Calculated properties

According to a calculation of effective masses (r²SCAN on HSE06's structure, without spin-orbit coupling), trigonal thallium platinum sulfide TlPt2S3 (#164) has a minimum eigenvalue of the hole effective-mass tensor of 0.68 m0, a largest principal effective mass of holes of 1.24 m0, a separation ΔE between the top valence band and the next lower band at the hole band edge of 0.39 eV, a smallest vertical gap to the next band up among states near the conduction band edge of 0.35 eV and a smallest energy separation to the next band among states near the valence band maximum of 0.18 eV. According to a calculation of effective masses (r²SCAN on HSE06's structure, without spin-orbit coupling), monoclinic Cu2GeS3 (Cc) has a minimum eigenvalue of the hole effective-mass tensor of 0.35 m0, a largest principal effective mass of holes of 3.19 m0, a separation ΔE between the top valence band and the next lower band at the hole band edge of 0.10 eV, a smallest vertical gap to the next band up among states near the conduction band edge of 0.69 eV, a smallest energy separation to the next band among states near the valence band maximum of 0.04 eV and a highest conduction- or valence-band effective mass m* in any direction with the r2SCAN functional of 3.19 m0. According to a calculation of effective masses (r²SCAN on HSE06+D3's structure, without spin-orbit coupling), trigonal thallium oxide Tl2O (#164) has a minimum eigenvalue of the hole effective-mass tensor of 0.21 m0, a largest principal effective mass of holes of 0.24 m0, a separation ΔE between the top valence band and the next lower band at the hole band edge of 2.19 eV, a smallest vertical gap to the next band up among states near the conduction band edge of 2.82 eV, a smallest energy separation to the next band among states near the valence band maximum of 2.01 eV and a r2SCAN mean effective mass m* of the heavier carrier type of 0.23 m0. According to a calculation of effective masses (r²SCAN on HSE06's structure, without spin-orbit coupling), beta-Mg2P2O7 (#12) has a minimum eigenvalue of the hole effective-mass tensor of 1.70 m0, a largest principal effective mass of holes of 10.7 m0, a separation ΔE between the top valence band and the next lower band at the hole band edge of 0.29 eV, a smallest vertical gap to the next band up among states near the conduction band edge of 3.30 eV and a smallest energy separation to the next band among states near the valence band maximum of 0.18 eV. At the a calculation of effective masses (r²SCAN on HSE06's structure, without spin-orbit coupling) level, orthorhombic Li2GeO3 (#36) shows a minimum eigenvalue of the hole effective-mass tensor of 2.90 m0, a largest principal effective mass of holes of 7.89 m0, a separation ΔE between the top valence band and the next lower band at the hole band edge of 0.00 eV, a smallest vertical gap to the next band up among states near the conduction band edge of 3.34 eV and a smallest energy separation to the next band among states near the valence band maximum of 0.00 eV. According to a calculation of effective masses (r²SCAN on HSE06's structure, without spin-orbit coupling), monoclinic RbHS (#11) has a minimum eigenvalue of the hole effective-mass tensor of 1.52 m0, a largest principal effective mass of holes of 3.48 m0, a separation ΔE between the top valence band and the next lower band at the hole band edge of 0.05 eV, a smallest vertical gap to the next band up among states near the conduction band edge of 0.60 eV and a smallest energy separation to the next band among states near the valence band maximum of 0.01 eV. At the a calculation of effective masses (r²SCAN on HSE06+D3's structure, without spin-orbit coupling) level, tetragonal BiOBr (#129) shows a minimum eigenvalue of the hole effective-mass tensor of 0.75 m0, a largest principal effective mass of holes of 4.26 m0, a separation ΔE between the top valence band and the next lower band at the hole band edge of 0.47 eV, a smallest vertical gap to the next band up among states near the conduction band edge of 0.49 eV and a smallest energy separation to the next band among states near the valence band maximum of 0.10 eV. According to a calculation of effective masses (r²SCAN on HSE06's structure, without spin-orbit coupling), tetragonal potassium beryllium phosphide KBeP (#129) has a minimum eigenvalue of the hole effective-mass tensor of 0.32 m0, a largest principal effective mass of holes of 20.53 m0, a separation ΔE between the top valence band and the next lower band at the hole band edge of 0.00 eV, a smallest vertical gap to the next band up among states near the conduction band edge of 0.02 eV, a smallest energy separation to the next band among states near the valence band maximum of 0.00 eV and a r2SCAN mean effective mass m* of the heavier carrier type of 0.48 m0. At the a calculation of effective masses (r²SCAN on HSE06+D3's structure, without spin-orbit coupling) level, rhombohedral indium gallium telluride InGa3Te4 (#160) shows a minimum eigenvalue of the hole effective-mass tensor of 0.10 m0, a largest principal effective mass of holes of 0.77 m0, a separation ΔE between the top valence band and the next lower band at the hole band edge of 0.96 eV, a smallest vertical gap to the next band up among states near the conduction band edge of 0.42 eV, a smallest energy separation to the next band among states near the valence band maximum of 0.86 eV and a r2SCAN mean effective mass m* of the heavier carrier type of 0.24 m0. At the a calculation of effective masses (r²SCAN on HSE06's structure, without spin-orbit coupling) level, tetragonal Ca3BN3 (#123) shows a minimum eigenvalue of the hole effective-mass tensor of 0.55 m0, a separation ΔE between the top valence band and the next lower band at the hole band edge of 0.00 eV, a smallest vertical gap to the next band up among states near the conduction band edge of 0.77 eV, a smallest energy separation to the next band among states near the valence band maximum of 0.00 eV and a r2SCAN mean effective mass m* of the heavier carrier type of 0.82 m0. According to a calculation of effective masses (r²SCAN on HSE06's structure, without spin-orbit coupling), rhombohedral lead magnesium tin oxide PbMg2SnO6 (#146) has a minimum eigenvalue of the hole effective-mass tensor of 2.60 m0, a largest principal effective mass of holes of 4.02 m0, a separation ΔE between the top valence band and the next lower band at the hole band edge of 0.19 eV, a smallest vertical gap to the next band up among states near the conduction band edge of 3.42 eV and a smallest energy separation to the next band among states near the valence band maximum of 0.00 eV. At the a calculation of effective masses (r²SCAN on HSE06's structure, without spin-orbit coupling) level, trigonal magnesium zinc phosphide Mg2ZnP2 (#156) shows a minimum eigenvalue of the hole effective-mass tensor of 0.19 m0, a largest principal effective mass of holes of 1.53 m0, a separation ΔE between the top valence band and the next lower band at the hole band edge of 0.15 eV, a smallest vertical gap to the next band up among states near the conduction band edge of 0.89 eV, a smallest energy separation to the next band among states near the valence band maximum of 0.07 eV and a magnitude of the exchange splitting of the conduction band edge of 0.00 eV. According to a calculation of effective masses (r²SCAN on HSE06's structure, without spin-orbit coupling), AlAsO4 (I-4) has a minimum eigenvalue of the hole effective-mass tensor of 8.75 m0, a largest principal effective mass of holes of 11.4 m0, a separation ΔE between the top valence band and the next lower band at the hole band edge of 0.00 eV, a smallest vertical gap to the next band up among states near the conduction band edge of 3.89 eV and a smallest energy separation to the next band among states near the valence band maximum of 0.00 eV. According to a calculation of effective masses (r²SCAN on HSE06's structure, without spin-orbit coupling), spinel CdAl2Se4 has a minimum eigenvalue of the hole effective-mass tensor of 0.64 m0, a largest principal effective mass of holes of 0.64 m0, a separation ΔE between the top valence band and the next lower band at the hole band edge of 0.55 eV, a smallest vertical gap to the next band up among states near the conduction band edge of 0.16 eV, a smallest energy separation to the next band among states near the valence band maximum of 0.00 eV and a r2SCAN mean effective mass m* of the heavier carrier type of 0.64 m0. According to a calculation of effective masses (r²SCAN on HSE06's structure, without spin-orbit coupling), TlSbO3 (R-3) has a minimum eigenvalue of the hole effective-mass tensor of 0.48 m0, a largest principal effective mass of holes of 2.66 m0, a separation ΔE between the top valence band and the next lower band at the hole band edge of 1.16 eV, a smallest vertical gap to the next band up among states near the conduction band edge of 2.32 eV and a smallest energy separation to the next band among states near the valence band maximum of 0.99 eV. At the a calculation of effective masses (r²SCAN on HSE06's structure, without spin-orbit coupling) level, tetragonal lithium indium oxide LiInO2 (#141) shows a minimum eigenvalue of the hole effective-mass tensor of 0.89 m0, a largest principal effective mass of holes of 44.08 m0, a separation ΔE between the top valence band and the next lower band at the hole band edge of 0.20 eV, a smallest vertical gap to the next band up among states near the conduction band edge of 3.45 eV and a smallest energy separation to the next band among states near the valence band maximum of 0.00 eV. According to a calculation of effective masses (r²SCAN on HSE06's structure, without spin-orbit coupling), anti-La2O3-type Mg3N2 has a minimum eigenvalue of the hole effective-mass tensor of 0.30 m0, a largest principal effective mass of holes of 4.41 m0, a separation ΔE between the top valence band and the next lower band at the hole band edge of 0.33 eV, a smallest vertical gap to the next band up among states near the conduction band edge of 3.29 eV and a smallest energy separation to the next band among states near the valence band maximum of 0.24 eV. According to a calculation of effective masses (r²SCAN on HSE06's structure, without spin-orbit coupling), trigonal PbSiTeO6 (#149) has a minimum eigenvalue of the hole effective-mass tensor of 0.42 m0, a largest principal effective mass of holes of 1.03 m0, a separation ΔE between the top valence band and the next lower band at the hole band edge of 1.46 eV, a smallest vertical gap to the next band up among states near the conduction band edge of 2.31 eV, a smallest energy separation to the next band among states near the valence band maximum of 1.27 eV and a magnitude of the exchange splitting of the conduction band edge of 0.00 eV. According to a calculation of effective masses (r²SCAN on HSE06's structure, without spin-orbit coupling), hexagonal magnesium selenide MgSe (#194) has a minimum eigenvalue of the hole effective-mass tensor of 0.24 m0, a largest principal effective mass of holes of 0.86 m0, a separation ΔE between the top valence band and the next lower band at the hole band edge of 0.96 eV, a smallest vertical gap to the next band up among states near the conduction band edge of 0.05 eV and a smallest energy separation to the next band among states near the valence band maximum of 0.85 eV. At the a calculation of effective masses (r²SCAN on HSE06's structure, without spin-orbit coupling) level, orthorhombic silver gold selenide Ag3AuSe2 (#67) shows a minimum eigenvalue of the hole effective-mass tensor of 0.21 m0, a largest principal effective mass of holes of 1.26 m0, a separation ΔE between the top valence band and the next lower band at the hole band edge of 0.40 eV, a smallest vertical gap to the next band up among states near the conduction band edge of 0.44 eV, a smallest energy separation to the next band among states near the valence band maximum of 0.32 eV and a r2SCAN mean effective mass m* of the heavier carrier type of 0.43 m0. According to a calculation of effective masses (r²SCAN on HSE06's structure, without spin-orbit coupling), tetragonal Zn6SiO8 (#111) has a minimum eigenvalue of the hole effective-mass tensor of 2.26 m0, a largest principal effective mass of holes of 7.65 m0, a separation ΔE between the top valence band and the next lower band at the hole band edge of 0.00 eV, a smallest vertical gap to the next band up among states near the conduction band edge of 2.73 eV and a smallest energy separation to the next band among states near the valence band maximum of 0.00 eV. At the r²SCAN+D4 level, orthorhombic molybdenum oxide MoO3 (#20) shows a minimum eigenvalue of the hole effective-mass tensor of 2.23 m0, a separation ΔE between the top valence band and the next lower band at the hole band edge of 0.40 eV and an average in-plane me* of 0.21 m0. At the a calculation of effective masses (r²SCAN on HSE06's structure, without spin-orbit coupling) level, Pb2ThO4 (P-3m1) shows a minimum eigenvalue of the hole effective-mass tensor of 1.93 m0, a largest principal effective mass of holes of 5.01 m0, a separation ΔE between the top valence band and the next lower band at the hole band edge of 0.39 eV, a smallest vertical gap to the next band up among states near the conduction band edge of 0.55 eV and a smallest energy separation to the next band among states near the valence band maximum of 0.00 eV. At the a calculation of effective masses (r²SCAN on HSE06's structure, without spin-orbit coupling) level, monoclinic NaGeTaO5 (#15) shows a minimum eigenvalue of the hole effective-mass tensor of 3.57 m0, a largest principal effective mass of holes of 11.23 m0, a separation ΔE between the top valence band and the next lower band at the hole band edge of 0.22 eV, a smallest vertical gap to the next band up among states near the conduction band edge of 0.46 eV and a smallest energy separation to the next band among states near the valence band maximum of 0.01 eV.